Computed values

Formula	Case	Method	Remark	Si 2p3/2 binding energy (referenced to the vacuum level of the adsorbate-free surface, calibrated to one measured line) [eV]	ΔEB(Si 2p3/2) relative to the substrate line [eV]
dehydrated a-SiO₂ surface carrying free OH groups (1.4 per nm²) alongside strained, exposed Si atoms	surface Si atom (bonded to 4 O, and to N of the adsorbate; 1.5 Å below the adsorbate-free surface's top heavy atom) beside intact adsorbed BuNH2, surface coverage 0.69 nm⁻²	HSE06 ΔSCF on r2SCAN+rVV10 geometries	its lab check passed, but had no case like this; one small patch, and a learned potential made the glass; the surface is metastable, as it has a lower form	109.30	0.45
Si(100)-(2×1) with every dimer capped by one OH and one H, the OH groups aligned on one side of the row	surface Si atom (bonded to O and 2 Si, and to O of the adsorbate; 1.4 Å below the adsorbate-free surface's top heavy atom) beside reacted hexafluoroacetylacetone (enol) (inserted into a surface Si-Si bond), surface coverage 0.85 nm⁻²	PBEsol ΔSCF on r2SCAN+rVV10 geometries	its lab check passed, but had no case like this; other products may be lower	105.44	1.73